Calculated properties

crystal; space group; system; functional; remark; surface energy [J/m2]
Ti2NbB4(010) surface; Immm; film 8.1 angstroms in thickness; HSE06 hybrid DFT; doubtful: it includes the strain energy of another functional's geometry; 4.05
VRu3(10-10) surface; P63/mmc; film 9.3 angstroms in thickness; HISS; doubtful: it includes the strain energy of another functional's geometry; 2.48
elpasolite K2NaCrF6(110) surface; -; film 5.8 angstroms in thickness; DFT-LDA; doubtful: it includes the strain energy of another functional's geometry; 0.56
Hf2MnB2(101) surface; P4/mbm; film 8.7 angstroms in thickness; r2SCAN meta-GGA; doubtful; 3.01
RhNi3Si2(010) surface; Pmc21; film 20.7 angstroms in thickness; HSE06 hybrid DFT; doubtful: it includes the strain energy of another functional's geometry; 2.29
Zr2PdGe2(100) surface; P4/mbm; film 9.9 angstroms in thickness; r2SCAN meta-GGA; -; 1.86
RuPt5(110) surface; P4/mmm; film 3.9 angstroms in thickness; DFT (PBEsol); -; 2.39
SrAg2Al2; I4/mmm; (100) surface, 6.5 Å film; MACE-MPA-0 (machine-learned potential); -; 0.75
HgSnS(11-20) surface; P3m1; film 9.9 angstroms in thickness; DFT (PBEsol); doubtful: the reference from which the result counts may be unsound; 0.20
Hf3PtCu2Zn3(10-10) surface; P-62m; film 17.7 angstroms in thickness; PET-MAD-S 1.6 (machine-learned potential); -; 2.26
Sc3Co2Zn(101) surface; P4/mmm; film 8.9 angstroms in thickness; mBEEF; doubtful: it includes the strain energy of another functional's geometry; 1.95
BaCuAlSi2(100) surface; I-4m2; film 8.7 angstroms in thickness; DFT-LDA; doubtful: it includes the strain energy of another functional's geometry; 0.96